First-principles data

## (111) surface of iridium with 25% of its fcc hollows occupied by oxygen in a 2×2 superstructure, Cl atom (bonded to 3 Ir of the surface) of reacted SOCl2 (split into ClOS (on Ir and O) and Cl (on Ir)), surface coverage 0.98 nm⁻²
r²SCAN ΔSCF on r²SCAN+rVV10 geometries results
remark: not checked against measurements; other products may be lower
core-level Cl 2p3/2 binding-energy shift (relative to Cl bonded to S in gaseous SOCl2, after adding the adsorbate-free surface's work function): -2.34 eV
initial-state part of the Cl 2p3/2 shift (relative to Cl bonded to S in gaseous SOCl2, after adding the adsorbate-free surface's work function): 0.93 eV
final-state (screening) part of the Cl 2p3/2 shift (relative to Cl bonded to S in gaseous SOCl2, after adding the adsorbate-free surface's work function): -3.27 eV

## bare CoSi2(111), ending in a Si-Co-Si trilayer, ordered monolayer of the carboxylic acid C5H10O2 (R-COOH → RCOO* + ½ H2, R = butyl)
r²SCAN+rVV10 on rev-vdW-DF2 geometries results
remark: not checked against measurements; a small difference, which magnifies errors
reaction energy per added molecule (on going from 3.28 to 4.10 per nm², negative if favourable): -2.8 eV

## the reaction Ru(C2H5)Cp(CO)2* → Ru(C2H4)Cp(CO)2* + H* on Ru(10-15) precovered with 11.8 H per nm², 1.69 nm² cell
harmonic transition-state theory on optB88-vdW//rev-vdW-DF2 results
remark: the same calculation in rev-vdW-DF2 missed its lab check on clean surfaces' barriers; the barrier may be too high, as the path starts above the reactants' lowest state; may be too fast, as any rise to the separated fragments isn't counted
log10 of the forward rate constant in s⁻¹ (200 °C): -1.8
log10 of the forward rate constant in s⁻¹ (300 °C): 0.7
log10 of the forward rate constant in s⁻¹ (400 °C): 2.4
log10 of the reaction probability per collision from the gas (300 °C, if the layer doesn't block it): -2.1

## a single Hf adatom at a B step (with a triangular microfacet) of Ti(0001)
RPBE results
remark: the adatom is metastable, as it's lower once it enters or rearranges the surface
energy at the step's foot relative to the terrace: -0.913 eV

## CpNiNO + HCOOH → Ni(HCOO)(NO) + CpH (gas phase)
transition-state theory with Eckart tunneling on ωB97M-V//ωB97X-D3(BJ) results
remark: this method missed its lab check on rates; spin-contaminated; part of the path wasn't followed, so the barrier may be higher
log10 of the reaction probability per collision (100 °C, high-pressure limit): -14.0
log10 of the reaction probability per collision (200 °C, high-pressure limit): -11.9
log10 of the reaction probability per collision (300 °C, high-pressure limit): -10.5
log10 of the reaction probability per collision (400 °C, high-pressure limit): -9.5

## cubic hafnium carbide [Fm-3m, cubic], under uniaxial tension along [111], all other stress components relaxed
r²SCAN results
remark: past the first instability in r2SCAN
strain energy (at 32.5% tensile strain): 1349.3 meV/atom
strain energy (at 35% tensile strain): 1505.3 meV/atom
strain energy (at 37.5% tensile strain): 1660.0 meV/atom
strain energy (at 40% tensile strain): 1812.0 meV/atom

## cubic carbon [Fd-3m, cubic], substitutional B dopant next to a substitutional Mg dopant, charge 0, spin 1/2, about Cs symmetry, nucleus: C with 3 C at 1.48 to 1.50 Å and 1 Mg at 1.92 Å, with the most spin
DD-PBE0 on HSE06 geometries results
isotropic ¹³C hyperfine coupling a: 74.8 MHz
axial ¹³C hyperfine coupling b (A∥ = a + 2b): 54.3 MHz
net spin on the atom (in its Voronoi cell): 0.446 electrons

## Y at the Σ19 (116)[1-10] STGB in bcc Mo, 1 solute atom per 0.61 nm²
GGA-PBEsol results
remark: the same calculation in r2SCAN missed its lab check
segregation energy from a substitutional site in bulk Mo (negative if bound) (most stable site): -2.64 eV

## a-In-Ga-O (cation ratio In:Ga = 1:5), O atom (bonded to 3 Ga; 3.60 Å from the defect) at an O vacancy (charge +2; the missing O was bonded to 1 In and 2 Ga; nearest metals In at 2.3 Å, Ga at 2.5 Å, Ga at 2.9 Å, Ga at 3.1 Å and Ga at 3.3 Å)
LAK on r²SCAN geometries results
remark: such values missed their lab check; a learned potential made the glass; includes a lasting rearrangement of the glass
quadrupole coupling C_Q of ¹⁷O: 5.67 MHz

## SiO2(101) (α-cristobalite, 4.9 single silanols/nm²), band of the C-H stretch of CH3 bonded to N (one mode per cell) at the reacting site after the step Hf-O-H* + SiH(NMe2)3 → Hf-O-SiH(NMe2)2* + HNMe2 (earlier: HfCl4 binds at O-H and loses Cl as HCl, then H2O replaces the grafted group's Cl with OH, releasing HCl (three times)), 1.6 nm² surface cell
r²SCAN+rVV10 results
remark: the product may have lower forms
mean length of the stretching bonds: 1.096 Å
Cartesian force constant between the bond's two atoms (along the bond): 29.0 eV/Å²

## a-Al2O3/a-InGaZnO4 stack, O vacancy with added S (charge +6; 0.9 Å into the amorphous InGaZnO4 from the interface; nearest its centre are S at 0.0 Å, O at 1.5 Å and O at 1.5 Å) in a stack
PBEsol on HSE06 geometries results
remark: atoms' shifts narrowly missed their lab check; one small model of the interface; includes a wider rearrangement of the stack; an unsure alignment; atoms move off their sites
initial-state O 1s binding-energy shift caused by the defect (one atom 1.5 Å from the defect's centre, the 3rd highest in value of 3 sorts there): 1.82 eV
initial-state O 1s binding-energy shift caused by the defect (one atom 1.5 Å from the defect's centre, the 2nd highest in value of 3 sorts there): 2.19 eV
initial-state O 1s binding-energy shift caused by the defect (one atom 1.5 Å from the defect's centre, the highest in value of 3 sorts there): 3.09 eV
initial-state In 3d binding-energy shift caused by the defect (one atom 2.6 Å from the defect's centre): 1.16 eV
initial-state Zn 2p binding-energy shift caused by the defect (one atom 2.9 Å from the defect's centre): 1.18 eV
initial-state Al 2p binding-energy shift caused by the defect (one atom 3.0 Å from the defect's centre): 1.22 eV

## HfO2(-111) (monoclinic, hydroxylated, 2.3 terminal OH nm⁻² + 2.3 bridging OH nm⁻²), O atom (bonded to C and Hf; one of 2 alike) of intact adsorbed Hf(OiPr)4, surface coverage 0.57 nm⁻²
r²SCAN ΔSCF on r²SCAN+rVV10 geometries results
remark: its lab check passed, but had no case like this
core-level O 1s binding energy (from the vacuum level of the adsorbate-free surface, calibrated to one measured line): 535.67 eV
core-level O 1s binding-energy shift (relative to the substrate's own line): 0.47 eV
initial-state part of the O 1s shift (relative to the substrate's own line): -0.27 eV
final-state (screening) part of the O 1s shift (relative to the substrate's own line): 0.74 eV

## Ga grain-boundary diffusion in fcc Rh along the Σ5 (310)[001] symmetric tilt boundary
GGA-PBEsol results
remark: the same calculation in r2SCAN missed its lab check
segregation energy from its most stable site in bulk Rh (negative if bound): -0.35 eV

## cubic silicon [Fd-3m, cubic], S substituting for Si at the 30° Shockley partial, Burgers vector 1/6⟨112⟩, line along ⟨110⟩, glide plane (111), core structure: glide set, with its core atoms paired along the line, one defect per 15.4 Å of line
r²SCAN results
distance from S to its nearest atom (at the core, charge 0): 2.22 Å
Löwdin charge of S (at the core, charge 0): -0.17 e
distance of its best site from the core's centre (charge 0): 0.9 Å
excess Voronoi volume of its best site in the clean core (charge 0): 1.1 %

## a-Ga-Zn-O (cation ratio Ga:Zn = 1:1), H atom (neighbours Zn at 1.59 Å (which has 3 O), Ga at 2.14 Å (4 O); nearest O at 2.42 and 2.49 Å) at interstitial H (charge -1; as H on metal; nearest metals Zn at 1.6 Å, Ga at 2.1 Å, Ga at 2.4 Å, Zn at 3.0 Å and Zn at 3.1 Å)
LAK on r²SCAN geometries results
remark: such values missed their lab check, which had only other elements; a learned potential made the glass; usually not the lowest form at this charge
quadrupole coupling C_Q of ²H: 0.072 MHz
field-gradient asymmetry η: 0.21

## gaseous TeCl(NHtBu), name: (tert-butylamido)chlorotellurium
ωB97M-V without VV10//ωB97X-D3(BJ) results
dipole moment: 2.72 D

## hexagonal La2O3 [P-3m1], Si on La's site, net spin 1 μB at charge 0 and 0 μB at charge -1, in a metastable form at charge -1
DD-r²SCAN results
remark: one charge is never the lowest (negative U); depends on the cell's size; the host also self-traps holes; such values missed their lab check
vertical emission energy if radiative (hole capture at charge -1): 4.66 eV

## ordered Hf0.5Zr0.5O2 [Pc, monoclinic], Mn-for-Hf substitution, polar orthorhombic phase, alternating Hf/Zr (001) layers, charge state -2, S = 5/2, approximately C1 symmetry
HSE results
net spin on all the Hf atoms: 0.01 electrons
net spin on all the Mn atoms: 4.67 electrons
net spin on all the O atoms: 0.29 electrons
net spin on all the Zr atoms: 0.03 electrons

## a-In-Zn-O (cation ratio In:Zn = 1:5), O atom (neighbours Zn at 1.96 Å (which has 4 O), Zn at 1.97 Å (4 O), Zn at 2.09 Å (5 O), In at 2.10 Å (5 O)), melt-quench model no. 4, without defects
r²SCAN ΔSCF results
remark: not checked against measurements; a learned potential made the glass
core-level O 1s binding-energy shift (relative to its element's mean in the defect-free film): -0.41 eV

## Al0.25Ga0.75N capped with Si3N4 on its polar surfaces, Si atom (bonded to 3 N at 1.71 to 1.75 Å; 1.8 Å from the defect's centre; 1.6 Å into the amorphous Si3N4 from the interface at the metal face (0001) of Al0.25Ga0.75N) at an N vacancy (charge +1; 1.2 Å into the amorphous Si3N4 from the interface at the metal face (0001) of Al0.25Ga0.75N) in a stack
HSE results
remark: one small model of the interface
intrinsic-atomic-orbital (IAO) charge of Si (ground state): 1.24 e

## h-BN [P63/mmc], Li on B's site
HSE results
remark: the host's gap may be too narrow
transition level above valence band (+1/0): 0.31 eV
transition level below conduction band (+1/0): 5.20 eV

## ZnO(10-10) (wurtzite, clean surface), C atom (in C6H18N3Zr; bonded to 3 H and N; one of 6 alike) of the adsorbed product of the step Zr(NMe2)4 → Zr(NMe2)3* + NMe2*, surface coverage 0.75 nm⁻²
HSE06 ΔSCF on r²SCAN+rVV10 geometries results
remark: its lab check passed, but had no case like this; the product may have lower forms
core-level C 1s binding energy (from the vacuum level of the adsorbate-free surface, calibrated to one measured line): 291.29 eV

## aqueous conversion of [Pb(C2H3O2)2(H2O)] (roughly square pyramidal, singlet, ligand bound by 4 carboxyl O) to [Pb(C2H3O2)2(H2O)2] (pentagonal pyramidal, singlet, ligand bound by 4 carboxyl O), balanced by liquid water; ligand, in any protonation state: acetate
r²SCAN-D4/SMD//B3LYP-D4 with no outer waters results
remark: not checked against measurements
standard Gibbs energy change at 25 °C: 11.1 kJ/mol

## hexagonal tantalum nitride [P-6m2, hexagonal], Ge dissolved, chemical potentials bounded by the elemental phases or spontaneous vacancy formation, competing compounds not considered
PBEsol on r²SCAN geometries results
remark: the same calculation in r2SCAN missed its lab check; may not be converged with the cell's size; this route is in doubt
equilibrium activation energy of diffusion by N vacancies, from its most stable site (Ta-rich): 6.16 eV
equilibrium activation energy of diffusion by N vacancies, from its most stable site (N-rich): 14.09 eV